Relaxed structures from a DFT study of the etch step *IrF5 + *F → IrF6(g) (the Ir is an adatom, and takes F from the terrace) on Ir(111) with 8.8 F per nm² on its terrace

They can include metastable forms and reference structures, such as a clean host or a free molecule. Learned potentials proposed many of the starting structures, and made any amorphous part.

A slab (F14Ir65), relaxed in r2SCAN+rVV10 with the first 32 atoms held:
79
Lattice="10.8437 0 0 -5.4218 9.3909 0 0 0 22.5" pbc="T T F"
Ir 0 1.565 6
Ir 2.711 1.565 6
Ir 5.422 1.565 6
Ir 8.133 1.565 6
Ir -1.355 3.913 6
Ir 1.355 3.913 6
Ir 4.066 3.913 6
Ir 6.777 3.913 6
Ir -2.711 6.261 6
Ir 0 6.261 6
Ir 2.711 6.261 6
Ir 5.422 6.261 6
Ir -4.066 8.608 6
Ir -1.355 8.608 6
Ir 1.355 8.608 6
Ir 4.066 8.608 6
Ir 1.355 0.783 8.213
Ir 4.066 0.783 8.213
Ir 6.777 0.783 8.213
Ir 9.488 0.783 8.213
Ir 0 3.13 8.213
Ir 2.711 3.13 8.213
Ir 5.422 3.13 8.213
Ir 8.133 3.13 8.213
Ir -1.356 5.478 8.213
Ir 1.355 5.478 8.213
Ir 4.066 5.478 8.213
Ir 6.777 5.478 8.213
Ir -2.711 7.826 8.213
Ir 0 7.826 8.213
Ir 2.711 7.826 8.213
Ir 5.422 7.826 8.213
Ir 8.125 0.005 10.345
Ir 2.714 0 10.446
Ir 5.394 0.016 10.417
Ir 1.369 2.336 10.404
Ir -1.361 2.37 10.384
Ir -0.015 4.691 10.436
Ir -1.369 7.046 10.447
Ir 1.341 7.04 10.388
Ir 4.084 7.057 10.424
Ir -5.401 9.382 10.38
Ir 4.067 2.361 10.454
Ir 6.774 2.355 10.453
Ir 2.686 4.717 10.458
Ir 5.415 4.7 10.456
Ir 8.121 4.703 10.452
Ir -4.065 7.04 10.45
Ir 8.131 1.522 12.549
Ir 0.003 1.575 12.512
Ir 1.357 8.612 12.52
Ir 4.029 8.634 12.533
Ir 2.713 1.558 12.585
Ir 5.438 1.558 12.593
Ir -1.374 3.884 12.581
Ir 1.326 3.875 12.638
Ir 4.054 3.922 12.614
Ir 6.767 3.901 12.597
Ir -2.706 6.264 12.593
Ir 0.007 6.272 12.594
Ir 2.715 6.324 12.617
Ir 5.411 6.278 12.586
Ir -4.095 8.628 12.584
Ir -1.338 8.601 12.588
F 9.063 0.558 14.237
F 2.751 1.524 14.474
F 5.496 1.519 14.487
F -1.413 3.803 14.478
F 6.737 3.895 14.483
F -2.677 6.267 14.475
F 5.4 6.29 14.476
F -1.277 8.563 14.477
F -4.21 8.701 14.473
F 1.105 3.418 14.72
F 3.733 4.149 14.673
F 0.254 6.154 14.683
Ir 1.994 5.166 14.786
F 2.834 6.946 14.764
F 1.994 5.205 16.666

A slab (F14Ir65), relaxed in r2SCAN+rVV10 with the first 32 atoms held:
79
Lattice="10.8437 0 0 -5.4218 9.3909 0 0 0 22.5" pbc="T T F"
Ir 0 1.565 6
Ir 2.711 1.565 6
Ir 5.422 1.565 6
Ir 8.133 1.565 6
Ir -1.355 3.913 6
Ir 1.355 3.913 6
Ir 4.066 3.913 6
Ir 6.777 3.913 6
Ir -2.711 6.261 6
Ir 0 6.261 6
Ir 2.711 6.261 6
Ir 5.422 6.261 6
Ir -4.066 8.608 6
Ir -1.355 8.608 6
Ir 1.355 8.608 6
Ir 4.066 8.608 6
Ir 1.355 0.783 8.213
Ir 4.066 0.783 8.213
Ir 6.777 0.783 8.213
Ir 9.488 0.783 8.213
Ir 0 3.13 8.213
Ir 2.711 3.13 8.213
Ir 5.422 3.13 8.213
Ir 8.133 3.13 8.213
Ir -1.356 5.478 8.213
Ir 1.355 5.478 8.213
Ir 4.066 5.478 8.213
Ir 6.777 5.478 8.213
Ir -2.711 7.826 8.213
Ir 0 7.826 8.213
Ir 2.711 7.826 8.213
Ir 5.422 7.826 8.213
Ir 9.481 2.347 10.349
Ir 5.423 0.012 10.45
Ir 8.112 0.015 10.447
Ir 1.365 2.353 10.354
Ir 6.748 2.367 10.433
Ir -0.033 4.704 10.427
Ir 8.103 4.716 10.431
Ir -1.36 7.046 10.448
Ir 4.071 7.058 10.434
Ir -2.691 9.383 10.38
Ir 5.413 9.378 10.372
Ir 4.05 2.359 10.455
Ir 2.678 4.73 10.45
Ir 5.401 4.714 10.451
Ir -4.071 7.058 10.457
Ir 1.349 7.069 10.451
Ir -0.001 1.588 12.474
Ir 2.697 1.552 12.554
Ir 5.406 1.586 12.595
Ir 8.168 1.603 12.562
Ir -1.36 3.872 12.564
Ir 1.322 3.87 12.583
Ir 4.039 3.908 12.609
Ir 6.745 3.932 12.578
Ir -0.011 6.241 12.602
Ir -2.701 6.264 12.595
Ir 5.43 6.292 12.592
Ir -4.048 8.646 12.556
Ir -1.355 8.608 12.581
Ir 1.358 8.648 12.595
Ir 4.085 8.654 12.567
Ir 2.725 6.302 12.662
F 1.713 0.543 14.218
F 8.923 2.636 14.252
F 5.354 1.622 14.487
F 6.706 3.94 14.465
F -2.655 6.233 14.486
F 5.471 6.325 14.483
F -1.38 8.605 14.473
F 1.352 8.684 14.485
F 4.23 8.899 14.458
F 3.694 4.01 14.686
F 0.213 6.013 14.682
F 2.936 6.677 14.724
F 0.952 3.29 14.794
Ir 1.942 4.991 14.785
F 1.89 4.947 16.664

A slab (F14Ir65), relaxed in r2SCAN+rVV10 with the first 32 atoms held:
79
Lattice="10.8437 0 0 -5.4218 9.3909 0 0 0 22.5" pbc="T T F"
Ir 0 1.565 6
Ir 2.711 1.565 6
Ir 5.422 1.565 6
Ir 8.133 1.565 6
Ir -1.355 3.913 6
Ir 1.355 3.913 6
Ir 4.066 3.913 6
Ir 6.777 3.913 6
Ir -2.711 6.261 6
Ir 0 6.261 6
Ir 2.711 6.261 6
Ir 5.422 6.261 6
Ir -4.066 8.608 6
Ir -1.355 8.608 6
Ir 1.355 8.608 6
Ir 4.066 8.608 6
Ir 1.355 0.783 8.213
Ir 4.066 0.783 8.213
Ir 6.777 0.783 8.213
Ir 9.488 0.783 8.213
Ir 0 3.13 8.213
Ir 2.711 3.13 8.213
Ir 5.422 3.13 8.213
Ir 8.133 3.13 8.213
Ir -1.356 5.478 8.213
Ir 1.355 5.478 8.213
Ir 4.066 5.478 8.213
Ir 6.777 5.478 8.213
Ir -2.711 7.826 8.213
Ir 0 7.826 8.213
Ir 2.711 7.826 8.213
Ir 5.422 7.826 8.213
Ir 5.407 0.007 10.444
Ir 1.348 2.342 10.373
Ir 4.082 2.367 10.413
Ir 9.47 2.373 10.378
Ir -0.014 4.703 10.429
Ir 2.69 4.723 10.445
Ir 1.346 7.056 10.438
Ir 4.086 7.061 10.436
Ir -5.406 9.382 10.372
Ir -2.703 9.377 10.412
Ir 2.687 9.388 10.377
Ir 6.777 2.356 10.457
Ir -2.719 4.707 10.453
Ir 5.423 4.71 10.453
Ir -4.061 7.041 10.451
Ir -1.362 7.046 10.456
Ir 0.028 1.583 12.507
Ir 2.694 1.58 12.528
Ir 8.142 1.555 12.545
Ir 4.056 8.638 12.533
Ir 5.399 1.583 12.589
Ir -1.358 3.887 12.583
Ir 1.346 3.858 12.607
Ir 4.053 3.902 12.6
Ir 6.772 3.906 12.598
Ir -2.702 6.268 12.6
Ir 0.006 6.253 12.604
Ir 2.732 6.305 12.645
Ir 5.425 6.279 12.59
Ir -4.079 8.65 12.581
Ir -1.37 8.624 12.592
Ir 1.348 8.636 12.573
F 9.253 0.656 14.19
F 5.33 1.621 14.482
F -1.377 3.796 14.48
F 6.75 3.894 14.484
F -2.668 6.269 14.481
F 5.446 6.283 14.479
F -1.381 8.625 14.48
F 1.358 8.722 14.467
F -4.175 8.776 14.479
F 3.76 4.033 14.683
F 0.284 6.044 14.67
F 2.93 6.763 14.715
F 1.186 3.246 14.795
Ir 2.02 5.022 14.786
F 1.992 5.02 16.666

A slab (F14Ir65, net moment 1.4 μB), relaxed in r2SCAN+rVV10 with the first 32 atoms held:
79
Lattice="10.8437 0 0 -5.4218 9.3909 0 0 0 22.5" pbc="T T F"
Ir 0 1.565 6
Ir 2.711 1.565 6
Ir 5.422 1.565 6
Ir 8.133 1.565 6
Ir -1.355 3.913 6
Ir 1.355 3.913 6
Ir 4.066 3.913 6
Ir 6.777 3.913 6
Ir -2.711 6.261 6
Ir 0 6.261 6
Ir 2.711 6.261 6
Ir 5.422 6.261 6
Ir -4.066 8.608 6
Ir -1.355 8.608 6
Ir 1.355 8.608 6
Ir 4.066 8.608 6
Ir 1.355 0.783 8.213
Ir 4.066 0.783 8.213
Ir 6.777 0.783 8.213
Ir 9.488 0.783 8.213
Ir 0 3.13 8.213
Ir 2.711 3.13 8.213
Ir 5.422 3.13 8.213
Ir 8.133 3.13 8.213
Ir -1.356 5.478 8.213
Ir 1.355 5.478 8.213
Ir 4.066 5.478 8.213
Ir 6.777 5.478 8.213
Ir -2.711 7.826 8.213
Ir 0 7.826 8.213
Ir 2.711 7.826 8.213
Ir 5.422 7.826 8.213
Ir 0.019 0.001 10.386
Ir 8.111 0.005 10.381
Ir 4.08 2.331 10.406
Ir -1.367 2.371 10.387
Ir 1.333 2.364 10.442
Ir -0.018 4.7 10.403
Ir 2.727 4.688 10.381
Ir 5.436 4.688 10.436
Ir -1.386 7.051 10.433
Ir 1.337 7.053 10.385
Ir 4.072 7.07 10.399
Ir -2.716 9.375 10.43
Ir -0.014 9.385 10.448
Ir 6.783 2.344 10.465
Ir 8.126 4.703 10.46
Ir 6.77 7.034 10.465
Ir 2.684 1.579 12.548
Ir 8.151 1.56 12.548
Ir 0.021 6.26 12.538
Ir 2.696 6.263 12.516
Ir 4.053 8.593 12.528
Ir 5.42 1.548 12.589
Ir 0.027 1.585 12.561
Ir -1.321 3.912 12.591
Ir 1.389 3.937 12.597
Ir 4.058 3.882 12.573
Ir 6.776 3.912 12.6
Ir -2.713 6.261 12.607
Ir 5.351 6.26 12.595
Ir -4.092 8.624 12.599
Ir -1.362 8.607 12.601
Ir 1.374 8.579 12.582
F 9.449 0.882 14.171
F 5.478 1.518 14.482
F -1.255 3.843 14.495
F 6.753 3.926 14.493
F -2.717 6.265 14.494
F -1.363 8.601 14.493
F 1.501 8.552 14.489
F -4.219 8.663 14.501
F 1.658 4.656 14.614
F 4.767 6.281 14.593
F 4.056 3.616 14.672
Ir 3.364 5.149 15.67
F 2.555 6.641 16.383
F 2.417 4.041 16.834
F 4.838 5.211 16.762

A slab (F14Ir65, net moment 1.7 μB), relaxed in r2SCAN+rVV10 with the first 32 atoms held:
79
Lattice="10.8437 0 0 -5.4218 9.3909 0 0 0 22.5" pbc="T T F"
Ir 0 1.565 6
Ir 2.711 1.565 6
Ir 5.422 1.565 6
Ir 8.133 1.565 6
Ir -1.355 3.913 6
Ir 1.355 3.913 6
Ir 4.066 3.913 6
Ir 6.777 3.913 6
Ir -2.711 6.261 6
Ir 0 6.261 6
Ir 2.711 6.261 6
Ir 5.422 6.261 6
Ir -4.066 8.608 6
Ir -1.355 8.608 6
Ir 1.355 8.608 6
Ir 4.066 8.608 6
Ir 1.355 0.783 8.213
Ir 4.066 0.783 8.213
Ir 6.777 0.783 8.213
Ir 9.488 0.783 8.213
Ir 0 3.13 8.213
Ir 2.711 3.13 8.213
Ir 5.422 3.13 8.213
Ir 8.133 3.13 8.213
Ir -1.356 5.478 8.213
Ir 1.355 5.478 8.213
Ir 4.066 5.478 8.213
Ir 6.777 5.478 8.213
Ir -2.711 7.826 8.213
Ir 0 7.826 8.213
Ir 2.711 7.826 8.213
Ir 5.422 7.826 8.213
Ir 8.109 0.002 10.384
Ir 1.336 2.342 10.417
Ir 4.08 2.345 10.416
Ir 9.474 2.367 10.384
Ir -0.011 4.698 10.412
Ir 2.711 4.696 10.411
Ir 5.431 4.685 10.416
Ir -4.053 7.045 10.424
Ir -1.372 7.053 10.431
Ir 1.348 7.051 10.412
Ir 4.061 7.062 10.416
Ir -5.408 9.383 10.379
Ir -2.705 9.378 10.424
Ir 5.413 0 10.451
Ir 6.782 2.345 10.465
Ir -2.715 4.703 10.452
Ir 0.025 1.573 12.544
Ir 2.69 1.579 12.542
Ir 8.147 1.557 12.546
Ir 0.013 6.253 12.544
Ir 5.399 6.272 12.542
Ir 4.072 8.582 12.543
Ir 5.41 1.568 12.595
Ir -1.337 3.908 12.585
Ir 1.355 3.907 12.591
Ir 4.06 3.917 12.588
Ir 6.768 3.922 12.595
Ir -2.715 6.264 12.599
Ir 2.716 6.264 12.591
Ir -4.085 8.619 12.593
Ir -1.361 8.61 12.599
Ir 1.37 8.595 12.585
F 9.446 0.814 14.164
F 5.398 1.575 14.49
F -1.323 3.809 14.488
F 6.754 3.93 14.49
F -2.708 6.267 14.492
F -1.359 8.603 14.492
F 1.463 8.635 14.488
F -4.2 8.685 14.501
F 1.345 3.855 14.703
F 4.078 3.896 14.695
F 2.748 6.302 14.697
Ir 2.713 4.695 15.867
F 2.717 3.142 16.881
F 1.37 5.465 16.863
F 4.065 5.465 16.868

A slab (F8Ir64), relaxed in r2SCAN+rVV10 with the first 32 atoms held:
72
Lattice="10.8437 0 0 -5.4218 9.3909 0 0 0 22.5" pbc="T T F"
Ir 0 1.565 6
Ir 2.711 1.565 6
Ir 5.422 1.565 6
Ir 8.133 1.565 6
Ir -1.355 3.913 6
Ir 1.355 3.913 6
Ir 4.066 3.913 6
Ir 6.777 3.913 6
Ir -2.711 6.261 6
Ir 0 6.261 6
Ir 2.711 6.261 6
Ir 5.422 6.261 6
Ir -4.066 8.608 6
Ir -1.355 8.608 6
Ir 1.355 8.608 6
Ir 4.066 8.608 6
Ir 1.355 0.783 8.213
Ir 4.066 0.783 8.213
Ir 6.777 0.783 8.213
Ir 9.488 0.783 8.213
Ir 0 3.13 8.213
Ir 2.711 3.13 8.213
Ir 5.422 3.13 8.213
Ir 8.133 3.13 8.213
Ir -1.356 5.478 8.213
Ir 1.355 5.478 8.213
Ir 4.066 5.478 8.213
Ir 6.777 5.478 8.213
Ir -2.711 7.826 8.213
Ir 0 7.826 8.213
Ir 2.711 7.826 8.213
Ir 5.422 7.826 8.213
Ir 8.109 0.004 10.388
Ir 1.334 2.331 10.403
Ir 4.083 2.333 10.4
Ir 9.474 2.367 10.387
Ir -0.022 4.703 10.396
Ir 2.711 4.695 10.361
Ir 5.443 4.688 10.4
Ir -4.049 7.046 10.437
Ir -1.373 7.054 10.445
Ir 1.338 7.059 10.396
Ir 4.07 7.07 10.401
Ir -5.406 9.382 10.389
Ir -2.704 9.375 10.438
Ir 6.782 2.345 10.472
Ir -2.714 4.703 10.462
Ir -0.008 9.39 10.463
Ir 2.692 1.615 12.549
Ir 8.148 1.558 12.548
Ir 4.03 3.935 12.548
Ir 5.37 6.252 12.549
Ir 4.063 8.558 12.55
Ir 0.04 1.593 12.552
Ir 5.398 1.585 12.605
Ir -1.316 3.909 12.595
Ir 1.385 3.924 12.552
Ir 6.75 3.924 12.604
Ir 0.042 6.237 12.551
Ir 2.717 6.23 12.552
Ir -2.714 6.261 12.608
Ir -4.09 8.622 12.6
Ir -1.357 8.611 12.608
Ir 1.379 8.578 12.595
F 9.449 0.822 14.158
F 5.373 1.598 14.505
F -1.277 3.812 14.505
F 6.718 3.934 14.505
F -2.708 6.26 14.5
F -1.364 8.605 14.5
F 1.484 8.591 14.506
F -4.2 8.686 14.508

A slab (F14Ir65), relaxed in r2SCAN+rVV10 with the first 32 atoms held:
79
Lattice="10.8437 0 0 -5.4218 9.3909 0 0 0 22.5" pbc="T T F"
Ir 0 1.565 6
Ir 2.711 1.565 6
Ir 5.422 1.565 6
Ir 8.133 1.565 6
Ir -1.355 3.913 6
Ir 1.355 3.913 6
Ir 4.066 3.913 6
Ir 6.777 3.913 6
Ir -2.711 6.261 6
Ir 0 6.261 6
Ir 2.711 6.261 6
Ir 5.422 6.261 6
Ir -4.066 8.608 6
Ir -1.355 8.608 6
Ir 1.355 8.608 6
Ir 4.066 8.608 6
Ir 1.355 0.783 8.213
Ir 4.066 0.783 8.213
Ir 6.777 0.783 8.213
Ir 9.488 0.783 8.213
Ir 0 3.13 8.213
Ir 2.711 3.13 8.213
Ir 5.422 3.13 8.213
Ir 8.133 3.13 8.213
Ir -1.356 5.478 8.213
Ir 1.355 5.478 8.213
Ir 4.066 5.478 8.213
Ir 6.777 5.478 8.213
Ir -2.711 7.826 8.213
Ir 0 7.826 8.213
Ir 2.711 7.826 8.213
Ir 5.422 7.826 8.213
Ir -1.338 2.341 10.385
Ir 4.036 2.346 10.416
Ir 6.77 2.347 10.363
Ir 1.353 2.373 10.38
Ir -2.711 4.722 10.396
Ir 2.69 4.711 10.436
Ir 5.408 4.706 10.404
Ir 4.044 7.051 10.439
Ir -2.695 9.38 10.383
Ir 0.001 9.372 10.426
Ir 5.403 9.373 10.381
Ir 8.114 0.009 10.459
Ir -0.015 4.708 10.464
Ir -1.358 7.04 10.462
Ir -4.065 7.06 10.451
Ir 1.336 7.052 10.461
Ir -0.006 1.565 12.516
Ir 2.736 1.57 12.546
Ir 5.427 1.599 12.541
Ir 6.739 3.901 12.52
Ir -4.065 8.616 12.545
Ir 8.133 1.601 12.572
Ir -1.376 3.871 12.564
Ir 1.349 3.888 12.586
Ir 4.078 3.896 12.597
Ir -2.731 6.237 12.595
Ir -0.015 6.248 12.608
Ir 2.716 6.256 12.599
Ir 5.421 6.252 12.592
Ir -1.364 8.635 12.594
Ir 1.349 8.647 12.605
Ir 4.075 8.626 12.584
F 1.428 0.713 14.164
F 8.648 2.846 14.271
F 1.329 3.774 14.493
F -2.757 6.164 14.495
F -0.01 6.233 14.494
F -1.454 8.708 14.493
F 1.353 8.681 14.5
F 4.161 8.7 14.491
F 2.682 6.263 14.648
F 4.108 3.854 14.687
F 5.444 6.25 14.665
Ir 4.053 5.471 15.854
F 2.735 4.696 16.897
F 5.391 4.709 16.893
F 4.043 7.007 16.887

A slab (F14Ir65, net moment 1.6 μB), relaxed in r2SCAN+rVV10 with the first 32 atoms held:
79
Lattice="10.8437 0 0 -5.4218 9.3909 0 0 0 22.5" pbc="T T F"
Ir 0 1.565 6
Ir 2.711 1.565 6
Ir 5.422 1.565 6
Ir 8.133 1.565 6
Ir -1.355 3.913 6
Ir 1.355 3.913 6
Ir 4.066 3.913 6
Ir 6.777 3.913 6
Ir -2.711 6.261 6
Ir 0 6.261 6
Ir 2.711 6.261 6
Ir 5.422 6.261 6
Ir -4.066 8.608 6
Ir -1.355 8.608 6
Ir 1.355 8.608 6
Ir 4.066 8.608 6
Ir 1.355 0.783 8.213
Ir 4.066 0.783 8.213
Ir 6.777 0.783 8.213
Ir 9.488 0.783 8.213
Ir 0 3.13 8.213
Ir 2.711 3.13 8.213
Ir 5.422 3.13 8.213
Ir 8.133 3.13 8.213
Ir -1.356 5.478 8.213
Ir 1.355 5.478 8.213
Ir 4.066 5.478 8.213
Ir 6.777 5.478 8.213
Ir -2.711 7.826 8.213
Ir 0 7.826 8.213
Ir 2.711 7.826 8.213
Ir 5.422 7.826 8.213
Ir -1.338 2.341 10.386
Ir 4.036 2.346 10.415
Ir 6.77 2.346 10.363
Ir 1.353 2.373 10.379
Ir -2.711 4.722 10.396
Ir 2.689 4.711 10.435
Ir 5.409 4.705 10.4
Ir 4.044 7.053 10.438
Ir -2.696 9.38 10.383
Ir 0.001 9.372 10.426
Ir 5.403 9.373 10.381
Ir 8.114 0.009 10.459
Ir -0.016 4.709 10.463
Ir -1.358 7.04 10.462
Ir -4.065 7.06 10.451
Ir 1.335 7.053 10.462
Ir -0.007 1.565 12.516
Ir 2.737 1.571 12.546
Ir 5.427 1.6 12.541
Ir 6.738 3.903 12.518
Ir -4.066 8.615 12.545
Ir 8.133 1.601 12.572
Ir -1.375 3.871 12.564
Ir 1.351 3.889 12.585
Ir 4.078 3.897 12.594
Ir -2.731 6.237 12.595
Ir -0.015 6.249 12.608
Ir 2.717 6.256 12.598
Ir 5.421 6.252 12.591
Ir -1.364 8.636 12.594
Ir 1.348 8.648 12.605
Ir 4.075 8.625 12.584
F 1.421 0.71 14.164
F 8.651 2.844 14.273
F 1.335 3.775 14.495
F -2.756 6.164 14.496
F -0.013 6.232 14.495
F -1.456 8.712 14.494
F 1.352 8.687 14.501
F 4.162 8.696 14.493
F 4.124 3.857 14.713
F 5.449 6.237 14.689
F 2.669 6.275 14.659
Ir 4.045 5.475 15.856
F 2.722 4.683 16.861
F 5.384 4.716 16.901
F 4.052 7.024 16.853

A slab (F14Ir65), relaxed in r2SCAN+rVV10 with the first 32 atoms held:
79
Lattice="10.8437 0 0 -5.4218 9.3909 0 0 0 22.5" pbc="T T F"
Ir 0 1.565 6
Ir 2.711 1.565 6
Ir 5.422 1.565 6
Ir 8.133 1.565 6
Ir -1.355 3.913 6
Ir 1.355 3.913 6
Ir 4.066 3.913 6
Ir 6.777 3.913 6
Ir -2.711 6.261 6
Ir 0 6.261 6
Ir 2.711 6.261 6
Ir 5.422 6.261 6
Ir -4.066 8.608 6
Ir -1.355 8.608 6
Ir 1.355 8.608 6
Ir 4.066 8.608 6
Ir 1.355 0.783 8.213
Ir 4.066 0.783 8.213
Ir 6.777 0.783 8.213
Ir 9.488 0.783 8.213
Ir 0 3.13 8.213
Ir 2.711 3.13 8.213
Ir 5.422 3.13 8.213
Ir 8.133 3.13 8.213
Ir -1.356 5.478 8.213
Ir 1.355 5.478 8.213
Ir 4.066 5.478 8.213
Ir 6.777 5.478 8.213
Ir -2.711 7.826 8.213
Ir 0 7.826 8.213
Ir 2.711 7.826 8.213
Ir 5.422 7.826 8.213
Ir -1.34 2.332 10.398
Ir 4.052 2.337 10.449
Ir 6.751 2.334 10.386
Ir 1.362 2.372 10.381
Ir 0.008 4.715 10.428
Ir 2.713 4.709 10.439
Ir 5.434 4.692 10.447
Ir 8.129 4.7 10.36
Ir -4.077 7.068 10.417
Ir -1.334 7.052 10.421
Ir 4.057 7.051 10.442
Ir -2.695 9.382 10.382
Ir 5.401 9.384 10.383
Ir 8.123 0.008 10.466
Ir 1.352 7.059 10.454
Ir 0.003 9.388 10.457
Ir -0.022 1.589 12.542
Ir 2.697 1.562 12.542
Ir -1.351 3.929 12.523
Ir -2.722 6.238 12.54
Ir -4.061 8.586 12.543
Ir 5.411 1.574 12.582
Ir 8.133 1.603 12.564
Ir 1.348 3.899 12.584
Ir 4.074 3.917 12.595
Ir 6.797 3.914 12.565
Ir -0.023 6.25 12.597
Ir 2.722 6.258 12.599
Ir 5.453 6.256 12.6
Ir -1.386 8.595 12.59
Ir 1.361 8.62 12.605
Ir 4.088 8.633 12.592
F 1.402 0.796 14.16
F 7.782 2.934 14.242
F 5.401 1.603 14.48
F 1.339 3.803 14.494
F -0.061 6.219 14.495
F -1.511 8.627 14.488
F 1.372 8.63 14.491
F 4.171 8.686 14.5
F 2.702 6.284 14.648
F 4.09 3.894 14.663
F 5.503 6.256 14.685
Ir 4.074 5.49 15.852
F 2.737 4.732 16.884
F 5.404 4.713 16.888
F 4.088 7.019 16.895

A slab (F14Ir65, net moment 1.6 μB), relaxed in r2SCAN+rVV10 with the first 32 atoms held:
79
Lattice="10.8437 0 0 -5.4218 9.3909 0 0 0 22.5" pbc="T T F"
Ir 0 1.565 6
Ir 2.711 1.565 6
Ir 5.422 1.565 6
Ir 8.133 1.565 6
Ir -1.355 3.913 6
Ir 1.355 3.913 6
Ir 4.066 3.913 6
Ir 6.777 3.913 6
Ir -2.711 6.261 6
Ir 0 6.261 6
Ir 2.711 6.261 6
Ir 5.422 6.261 6
Ir -4.066 8.608 6
Ir -1.355 8.608 6
Ir 1.355 8.608 6
Ir 4.066 8.608 6
Ir 1.355 0.783 8.213
Ir 4.066 0.783 8.213
Ir 6.777 0.783 8.213
Ir 9.488 0.783 8.213
Ir 0 3.13 8.213
Ir 2.711 3.13 8.213
Ir 5.422 3.13 8.213
Ir 8.133 3.13 8.213
Ir -1.356 5.478 8.213
Ir 1.355 5.478 8.213
Ir 4.066 5.478 8.213
Ir 6.777 5.478 8.213
Ir -2.711 7.826 8.213
Ir 0 7.826 8.213
Ir 2.711 7.826 8.213
Ir 5.422 7.826 8.213
Ir -1.342 2.333 10.396
Ir 4.051 2.337 10.45
Ir 6.751 2.333 10.386
Ir 1.361 2.371 10.381
Ir -2.715 4.702 10.359
Ir 0.007 4.715 10.428
Ir 2.711 4.709 10.438
Ir 5.435 4.691 10.443
Ir -4.077 7.07 10.417
Ir -1.334 7.052 10.421
Ir 4.055 7.053 10.44
Ir -2.695 9.383 10.382
Ir 5.401 9.383 10.384
Ir 8.123 0.009 10.466
Ir 1.351 7.06 10.455
Ir 0.003 9.388 10.456
Ir -0.026 1.592 12.538
Ir 2.696 1.56 12.543
Ir -1.352 3.929 12.523
Ir -2.724 6.238 12.539
Ir -4.06 8.586 12.545
Ir 5.41 1.575 12.583
Ir 8.132 1.604 12.564
Ir 1.348 3.899 12.583
Ir 4.072 3.918 12.594
Ir 6.793 3.916 12.563
Ir -0.025 6.25 12.597
Ir 2.721 6.259 12.599
Ir 5.451 6.257 12.597
Ir -1.385 8.595 12.589
Ir 1.361 8.622 12.605
Ir 4.089 8.632 12.591
F 1.439 0.779 14.162
F 7.794 2.916 14.243
F 5.401 1.606 14.481
F 1.341 3.801 14.496
F -0.067 6.218 14.496
F -1.509 8.625 14.489
F 1.372 8.633 14.492
F 4.176 8.681 14.502
F 4.105 3.899 14.688
F 5.513 6.239 14.708
F 2.683 6.29 14.658
Ir 4.068 5.498 15.852
F 2.731 4.722 16.855
F 5.395 4.713 16.892
F 4.089 7.038 16.858

A slab (F14Ir65), relaxed in r2SCAN+rVV10 with the first 32 atoms held:
79
Lattice="10.8437 0 0 -5.4218 9.3909 0 0 0 22.5" pbc="T T F"
Ir 0 1.565 6
Ir 2.711 1.565 6
Ir 5.422 1.565 6
Ir 8.133 1.565 6
Ir -1.355 3.913 6
Ir 1.355 3.913 6
Ir 4.066 3.913 6
Ir 6.777 3.913 6
Ir -2.711 6.261 6
Ir 0 6.261 6
Ir 2.711 6.261 6
Ir 5.422 6.261 6
Ir -4.066 8.608 6
Ir -1.355 8.608 6
Ir 1.355 8.608 6
Ir 4.066 8.608 6
Ir 1.355 0.783 8.213
Ir 4.066 0.783 8.213
Ir 6.777 0.783 8.213
Ir 9.488 0.783 8.213
Ir 0 3.13 8.213
Ir 2.711 3.13 8.213
Ir 5.422 3.13 8.213
Ir 8.133 3.13 8.213
Ir -1.356 5.478 8.213
Ir 1.355 5.478 8.213
Ir 4.066 5.478 8.213
Ir 6.777 5.478 8.213
Ir -2.711 7.826 8.213
Ir 0 7.826 8.213
Ir 2.711 7.826 8.213
Ir 5.422 7.826 8.213
Ir 2.687 0.013 10.419
Ir 5.422 0.022 10.397
Ir 8.156 0.001 10.422
Ir 4.037 2.336 10.382
Ir 6.796 2.346 10.395
Ir 0.002 4.687 10.438
Ir 5.416 4.702 10.358
Ir 8.141 4.679 10.404
Ir -1.371 7.028 10.417
Ir 1.361 7.031 10.407
Ir -4.067 7.074 10.384
Ir 10.836 0.009 10.464
Ir -1.345 2.345 10.458
Ir 1.343 2.339 10.452
Ir 2.723 4.685 10.453
Ir 4.08 7.047 10.456
Ir 6.788 3.9 12.498
Ir -1.325 8.6 12.546
Ir 1.322 8.613 12.542
Ir 5.409 1.527 12.562
Ir -0.005 1.571 12.605
Ir 2.733 1.557 12.585
Ir 8.098 1.555 12.591
Ir -1.371 3.938 12.589
Ir 1.369 3.928 12.599
Ir 4.087 3.903 12.556
Ir 5.444 6.249 12.557
Ir -2.706 6.289 12.559
Ir -0.002 6.289 12.593
Ir 2.717 6.256 12.598
Ir -4.044 8.599 12.589
Ir 4.046 8.594 12.599
F 5.146 3.034 14.2
F 6.736 5.819 14.21
F -0.005 1.581 14.485
F 2.799 1.58 14.485
F 7.979 1.599 14.49
F -1.452 4.005 14.49
F -4.013 8.546 14.485
F 4.031 8.575 14.494
F 1.355 3.898 14.656
F 2.742 6.255 14.68
F -0.024 6.358 14.682
Ir 1.334 5.485 15.857
F -0.006 4.746 16.895
F 2.66 4.688 16.884
F 1.355 7.026 16.893
